DFT results

At the HSE06//r²SCAN+rVV10 level, the reaction HF(g) → HF(surface, split or whole) on SiO2(0001) (α-quartz, 9.7 geminal silanols per nm² as prepared) after adsorption of HF to a coverage of 5.6 per nm² (cell area 1.44 nm²) (remark: not checked against measurements) shows a mean reaction energy (from zero up to this coverage) of -0.59 eV and a mean reaction energy (from 4.2 per nm² up to this coverage) of -0.41 eV.